Simulation summary

NaPdTl2F6 (space group I4/mmm, tetragonal)
functional: PBEsol+DMFT
largest paramagnetic-state d-shell local moment at long times: 1.672 μB
largest instantaneous d-shell magnetic moment: 1.749 μB

CoRh2Te4, (001) thin film, ~12 Å thick, indexed on the ordered crystal's axes, outermost Te replaced by S
functional: PBEsol+DMFT
largest paramagnetic-state d-shell local moment at long times: 0.309 μB
largest instantaneous d-shell magnetic moment: 1.401 μB
ratio of the quasiparticle effective mass to the band mass: 1.265